Simulation summary

Within r²SCAN, the CoIrNiRh(11-20) surface (R3m) (3.9 Å film) (remark: doubtful) is found to have a surface energy of 2.54 J/m2.
the GeLaNRu2(100) surface (Cmcm) (5.9 Å film) was studied in r2SCAN+SOC, where its work function equals 3.88 eV.
A Mn_Pt center (next to 8 Al, 1 Cu, 1 Ni and 4 Pt) in Al6CuNi3Pt2 (Amm2) (1 in 4) was studied in HSE06, where its density of states within about 0.4 eV of the Fermi level equals 0.220 states/eV per atom.
In5Ga2As7 (P1) was studied in r²SCAN, where its computed gap between filled and empty levels equals 0.199 eV.
Within SevenNet-0 (machine-learned potential), a Cu_Pt center (4-fold site) in Ge4PdPt3Y2 (C222) (1 in 9) is found to have a substitution energy of 0.87 eV.
A neutral Ti_Th center in O6ThTiZr (Cm) (36-atom cell, from the pure elements) was studied in MACE-MPA-0+D3(BJ) (machine-learned potential), where its formation energy equals 4.21 eV.
Within PET-MAD-S 1.6 (machine-learned potential), Au substituting for Pb (site 4 of 4) in Pb7S5Se2 (C2/m) (1 in 21) is found to have a substitution energy of 1.72 eV.
AsPdY (P6_3mc) was studied in GGA-PBEsol, where its elastic constant C33 equals 130.2 GPa, its elastic constant C44 equals 49.59 GPa, its Poisson's ratio (Hill average) equals 0.316, its longitudinal speed of sound in a polycrystal equals 4.755 km/s, its transverse speed of sound in a polycrystal equals 2.465 km/s and its elastic Debye temperature equals 306.2 K.
The (010) surface of CsTlCu2Cl4 (I222) (11.9 Å film) was studied in HSE06, where its surface energy equals 0.07 J/m2.
B2CrMg2MnY4 (I4/mmm) was studied in HSE06, where its computed band gap equals 0.00 eV.
Within r²SCAN, Ag2KPSe4 (I-42m) is found to have a hole mass (harmonic mean over directions) of 0.478 m_e.
Within vdW-DF3-opt2, the (110) surface of Au3CuIn (P21/c) (8.7 Å film) is found to have a density of states within about 0.2 eV of the Fermi level of 0.323 states/eV per atom.
Sc2GeS (R-3m) was studied in PET-OMat-S (machine-learned potential), where its lowest optical phonon at the zone centre (negative if imaginary) equals 175.6 cm⁻¹.
Within DD-RSH-CAM, Te substituting for I (5-fold site) in CsCaI3 (Cmcm) (1 in 18) is found to have a computed gap between filled and empty levels of 3.045 eV, a net spin moment of the cell of 1 μB and a largest spin moment on one atom of 0.603 μB.
Within optB88-vdW, a Cu_Ti center in Pd2Ti (I4/mmm) (1 in 9) is found to have a density of states within about 0.4 eV of the Fermi level of 0.627 states/eV per atom.
Within HSE06, the (010) surface of InAl3P4 (Cm) (9.8 Å film) is found to have a computed band gap of 2.42 eV.